{"compound": "NiBe3(100) slab", "space_group": "I4/mmm, no. 139", "system": "7.8 Å thick layer", "method": "DFT-PBE", "DOS within ~0.2 eV of EF [states/eV per atom]": 0.308}
{"compound": "tungsten (W)", "system": "(110)-oriented slab, ca. 11 Å thick, outermost tungsten exchanged for titanium", "method": "DFT-PBE", "DOS within ~0.2 eV of EF [states/eV per atom]": 1.103, "spin polarization near EF [%]": 0.63, "largest on-site spin moment [μB]": 0.361}
{"compound": "MoCoSi", "space_group": "Pnma", "system": "(001) surface, 10.4 Å film", "method": "revPBE", "DOS within ~0.2 eV of EF [states/eV per atom]": 0.932}
{"compound": "aluminum diboride (AlB2)", "space_group": "P6/mmm, no. 191", "system": "(11-20) face, 7.5 Å thick layer", "method": "rev-vdW-DF2", "DOS within ~0.2 eV of EF [states/eV per atom]": 0.176}
{"compound": "HfTe2", "space_group": "P-3m1", "system": "sheet, 3 layers", "method": "DFT-PBEsol", "DOS within ~0.2 eV of EF [states/eV per atom]": 0.245}
{"compound": "In4CuAu(100) slab", "space_group": "I422, no. 97", "system": "10.2 Å thick layer", "method": "DFT-PBEsol", "remark": "doubtful", "DOS within ~0.2 eV of EF [states/eV per atom]": 0.505}
{"compound": "RuScGe(10-10) slab", "space_group": "P-62m, no. 189", "system": "5.9 Å thick layer", "method": "DFT (LDA)", "DOS within ~0.2 eV of EF [states/eV per atom]": 0.852}
{"compound": "Pd3B(001) slab", "space_group": "Pnma, no. 62", "system": "4.8 Å thick layer", "method": "DFT-PBEsol", "DOS within ~0.2 eV of EF [states/eV per atom]": 0.370}
{"compound": "D022 zirconium trialuminide", "space_group": "I4/mmm, no. 139", "method": "DFT (LDA)", "DOS within ~0.2 eV of EF [states/eV per atom]": 0.331, "avg. Fermi velocity vF [10⁵ m/s]": 6.049}
{"compound": "ruthenium (Ru)", "space_group": "Fm-3m, no. 225", "system": "(001) face, 3.7 Å thick layer", "method": "DFT-PBE", "remark": "doubtful", "DOS within ~0.2 eV of EF [states/eV per atom]": 1.975}
{"compound": "CuCoSi2", "space_group": "Pmc21, no. 26", "method": "DFT-PBE", "DOS within ~0.2 eV of EF [states/eV per atom]": 0.320}
{"compound": "In2AsSb(010) slab", "space_group": "Cm, no. 8", "system": "11.4 Å thick layer", "method": "DFT-PBEsol", "DOS within ~0.2 eV of EF [states/eV per atom]": 0.443}
{"compound": "fcc cobalt(111) slab", "system": "6.1 Å thick layer", "method": "optB88-vdW", "DOS within ~0.2 eV of EF [states/eV per atom]": 1.347, "spin polarization near EF [%]": -78.19, "largest on-site spin moment [μB]": 1.673}
{"compound": "TiS2", "space_group": "P-3m1", "system": "sheet, 2 layers", "method": "DFT-PBEsol", "remark": "doubtful", "DOS within ~0.2 eV of EF [states/eV per atom]": 0.154}
{"compound": "AlCu2Co2(110) slab", "space_group": "Imm2, no. 44", "system": "4.1 Å thick layer", "method": "DFT-r2SCAN", "DOS within ~0.2 eV of EF [states/eV per atom]": 0.532, "spin polarization near EF [%]": -32.05, "largest on-site spin moment [μB]": 1.945}
{"compound": "tungsten mononitride (WN)", "space_group": "P63/mmc, no. 194", "method": "DFT-PBEsol", "DOS within ~0.2 eV of EF [states/eV per atom]": 0.387, "avg. Fermi velocity vF [10⁵ m/s]": 8.245}
{"compound": "Hf4ZrN5", "space_group": "Immm", "system": "(010) surface, 6.8 Å film", "method": "DFT-r2SCAN", "DOS within ~0.2 eV of EF [states/eV per atom]": 0.354}
{"compound": "NiCoGeSi(100) slab", "space_group": "P21, no. 4", "system": "13.7 Å thick layer", "method": "DFT-PBE", "DOS within ~0.2 eV of EF [states/eV per atom]": 0.546}
{"compound": "SrAl4", "space_group": "I4/mmm", "method": "DFT-PBE", "DOS within ~0.2 eV of EF [states/eV per atom]": 0.254}
{"compound": "rock-salt HfN", "space_group": "Fm-3m", "system": "(001) surface, 4.5 Å film", "method": "PW91", "DOS within ~0.2 eV of EF [states/eV per atom]": 0.470}
{"compound": "bismuth arsenide (BiAs)", "space_group": "C2/m, no. 12", "method": "DFT-PBE", "remark": "doubtful", "DOS within ~0.2 eV of EF [states/eV per atom]": 0.094}
{"compound": "MoTaN2(10-10) slab", "space_group": "P-3m1, no. 164", "system": "9.9 Å thick layer", "method": "DFT-PBEsol", "DOS within ~0.2 eV of EF [states/eV per atom]": 0.407}
{"compound": "GaMo4S8(001) slab", "space_group": "F-43m, no. 216", "system": "9.7 Å thick layer", "method": "DFT (LDA)", "DOS within ~0.2 eV of EF [states/eV per atom]": 0.461, "largest on-site spin moment [μB]": 0.000}
{"compound": "Pt3SSe2Te3", "space_group": "P3m1, no. 156", "system": "2D sheet, layer number N = 1", "method": "DFT (LDA)", "remark": "doubtful", "DOS within ~0.2 eV of EF [states/eV per atom]": 0.271}
{"compound": "PbAl", "space_group": "C2/m, no. 12", "method": "DFT-PBE", "DOS within ~0.2 eV of EF [states/eV per atom]": 0.437, "avg. Fermi velocity vF [10⁵ m/s]": 11.27}
{"compound": "Ti3TaNi2Al6", "space_group": "P2/m", "system": "(100) surface, 6.7 Å film", "method": "DFT-PBEsol", "DOS within ~0.2 eV of EF [states/eV per atom]": 0.808}
{"compound": "CoFe3(010) slab", "space_group": "Immm, no. 71", "system": "4.0 Å thick layer", "method": "DFT-r2SCAN", "DOS within ~0.2 eV of EF [states/eV per atom]": 0.713, "spin polarization near EF [%]": -68.70, "largest on-site spin moment [μB]": 2.904}
{"compound": "B2 ZrRu(110) slab", "system": "11.4 Å thick layer", "method": "DFT-PBEsol", "DOS within ~0.2 eV of EF [states/eV per atom]": 0.676}
{"compound": "Sc2In", "space_group": "P63/mmc", "system": "(10-10) surface, 8.6 Å film", "method": "DFT-PBEsol", "DOS within ~0.2 eV of EF [states/eV per atom]": 0.972}
{"compound": "GaNi2Sb(100) slab", "space_group": "Pmn21, no. 31", "system": "7.3 Å thick layer", "method": "DFT-PBE", "DOS within ~0.2 eV of EF [states/eV per atom]": 0.748}
{"compound": "Pt2Mo-type Ni2V(001) slab", "space_group": "Immm, no. 71", "system": "7.4 Å thick layer", "method": "DFT-r2SCAN", "DOS within ~0.2 eV of EF [states/eV per atom]": 1.330}
{"compound": "tetragonal diiron boride(101) slab", "system": "8.0 Å thick layer", "method": "DFT-PBEsol", "DOS within ~0.2 eV of EF [states/eV per atom]": 0.805, "spin polarization near EF [%]": -27.91, "largest on-site spin moment [μB]": 2.431}